Simulation summary

1. monoclinic Sr3NiSn3 (C2/m): r²SCAN Sr 4d PDOS at EF (states/eV/Sr atom) 0.33, Ni 3d PDOS at EF (states/eV/Ni atom) 0.73, Sn 5s PDOS at EF (states/eV/Sn atom) 0.026, Sn 5p PDOS at EF (states/eV/Sn atom) 0.41
2. Hf2ZrRh (P4/mmm): r²SCAN Hf 5d PDOS at EF (states/eV/Hf atom) 0.87, Zr 4d PDOS at EF (states/eV/Zr atom) 0.64, Rh 4d PDOS at EF (states/eV/Rh atom) 0.58
3. hexagonal RuV3S6 (P6_322): r²SCAN Ru 4d PDOS at EF (states/eV/Ru atom) 0.54, V 3d PDOS at EF (states/eV/V atom) 0.38, S 3p PDOS at EF (states/eV/S atom) 0.086
4. Nb6W5Mn (Immm): r²SCAN Nb 4d PDOS at EF (states/eV/Nb atom) 0.44, W 5d PDOS at EF (states/eV/W atom) 0.42, Mn 3d PDOS at EF (states/eV/Mn atom) 0.91
5. orthorhombic TaFeRuIr (Pmmm): r²SCAN Ta 5d PDOS at EF (states/eV/Ta atom) 0.34, Fe 3d PDOS at EF (states/eV/Fe atom) 0.89, Ru 4d PDOS at EF (states/eV/Ru atom) 0.55, Ir 5d PDOS at EF (states/eV/Ir atom) 0.32
6. monoclinic Ti2Mn2C3 (C2/m): r²SCAN Ti 3d PDOS at EF (states/eV/Ti atom) 0.11, Mn 3d PDOS at EF (states/eV/Mn atom) 0.11, C 2p PDOS at EF (states/eV/C atom) 0.019
7. LuNiGe3 (Cmmm): r²SCAN Lu 5d PDOS at EF (states/eV/Lu atom) 0.41, Lu 4f PDOS at EF (states/eV/Lu atom) 0.002, Ni 3d PDOS at EF (states/eV/Ni atom) 0.26, Ge 4s PDOS at EF (states/eV/Ge atom) 0.026, Ge 4p PDOS at EF (states/eV/Ge atom) 0.14
8. triclinic Sr3Ca5Mn3Fe5O24 (P1): r2SCAN+U Sr 4d PDOS at EF (states/eV/Sr atom) 0.005, Ca 3d PDOS at EF (states/eV/Ca atom) 0.005, Mn 3d PDOS at EF (states/eV/Mn atom) 0.089, Fe 3d PDOS at EF (states/eV/Fe atom) 0.15, O 2p PDOS at EF (states/eV/O atom) 0.14
9. tetragonal Ta5B2P (I4/mcm): r²SCAN Ta 5d PDOS at EF (states/eV/Ta atom) 0.24, B 2p PDOS at EF (states/eV/B atom) 0.043, P 3p PDOS at EF (states/eV/P atom) 0.022
10. monoclinic NaCePdSe3 (P2_1/m): r2SCAN+rVV10 Ce 5d PDOS at EF (states/eV/Ce atom) 0.070, Ce 4f PDOS at EF (states/eV/Ce atom) 0.46, Pd 4d PDOS at EF (states/eV/Pd atom) 0.60, Se 4p PDOS at EF (states/eV/Se atom) 0.22
11. TiV3C2As2 (P3m1): r²SCAN Ti 3d PDOS at EF (states/eV/Ti atom) 0.32, V 3d PDOS at EF (states/eV/V atom) 0.62, C 2p PDOS at EF (states/eV/C atom) 0.052, As 4s PDOS at EF (states/eV/As atom) 0.013, As 4p PDOS at EF (states/eV/As atom) 0.087
12. PrCo9Si4 (I4/mcm): r²SCAN Pr 5d PDOS at EF (states/eV/Pr atom) 0.37, Co 3d PDOS at EF (states/eV/Co atom) 0.40, Si 3p PDOS at EF (states/eV/Si atom) 0.22
13. monoclinic MnZr2Se4 (C2/m): r²SCAN Mn 3d PDOS at EF (states/eV/Mn atom) 0.13, Zr 4d PDOS at EF (states/eV/Zr atom) 0.76, Se 4p PDOS at EF (states/eV/Se atom) 0.085
14. orthorhombic TiNbNi (Fddd): r²SCAN Ti 3d PDOS at EF (states/eV/Ti atom) 1.11, Nb 4d PDOS at EF (states/eV/Nb atom) 0.95, Ni 3d PDOS at EF (states/eV/Ni atom) 0.33
15. orthorhombic FrAg4Cl7 (Immm): r2SCAN+rVV10 Ag 4d PDOS at EF (states/eV/Ag atom) 0.68, Cl 3p PDOS at EF (states/eV/Cl atom) 0.55
16. orthorhombic Ca3Au2Ge3 (Cmcm): r²SCAN Ca 3d PDOS at EF (states/eV/Ca atom) 0.25, Au 5d PDOS at EF (states/eV/Au atom) 0.10, Ge 4s PDOS at EF (states/eV/Ge atom) 0.015, Ge 4p PDOS at EF (states/eV/Ge atom) 0.48
17. Sc7Cu2Se2 (Imm2): r²SCAN Sc 3d PDOS at EF (states/eV/Sc atom) 0.92, Cu 3d PDOS at EF (states/eV/Cu atom) 0.10, Se 4p PDOS at EF (states/eV/Se atom) 0.032
18. orthorhombic ScNiRuZn (Pmmm): r²SCAN Sc 3d PDOS at EF (states/eV/Sc atom) 0.26, Ni 3d PDOS at EF (states/eV/Ni atom) 0.32, Ru 4d PDOS at EF (states/eV/Ru atom) 0.69, Zn 3d PDOS at EF (states/eV/Zn atom) 0.019
19. tetragonal La2Rh4Ge3Si (P-4m2): r²SCAN La 5d PDOS at EF (states/eV/La atom) 0.78, La 4f PDOS at EF (states/eV/La atom) 0.091, Rh 4d PDOS at EF (states/eV/Rh atom) 0.50, Ge 4s PDOS at EF (states/eV/Ge atom) 0.054, Ge 4p PDOS at EF (states/eV/Ge atom) 0.42, Si 3p PDOS at EF (states/eV/Si atom) 0.53
20. orthorhombic PtTe (Cmcm): r²SCAN Pt 5d PDOS at EF (states/eV/Pt atom) 0.31, Te 5s PDOS at EF (states/eV/Te atom) 0.029, Te 5p PDOS at EF (states/eV/Te atom) 0.35
21. rhombohedral YPd2Al (R-3m): r²SCAN Y 4d PDOS at EF (states/eV/Y atom) 0.61, Pd 4d PDOS at EF (states/eV/Pd atom) 0.18, Al 3p PDOS at EF (states/eV/Al atom) 0.67
22. monoclinic Bi7Sb (Cm): r2SCAN+rVV10 Bi 6s PDOS at EF (states/eV/Bi atom) 0.009, Bi 6p PDOS at EF (states/eV/Bi atom) 0.056, Sb 5s PDOS at EF (states/eV/Sb atom) 0.008, Sb 5p PDOS at EF (states/eV/Sb atom) 0.057
23. tetragonal MgNi3Zn4 (P4/mmm): r²SCAN Ni 3d PDOS at EF (states/eV/Ni atom) 0.56, Zn 3d PDOS at EF (states/eV/Zn atom) 0.009
24. rhombohedral BaScF6 (R-3m): r²SCAN Ba 5d PDOS at EF (states/eV/Ba atom) 0.009, Sc 3d PDOS at EF (states/eV/Sc atom) 0.028, F 2p PDOS at EF (states/eV/F atom) 0.77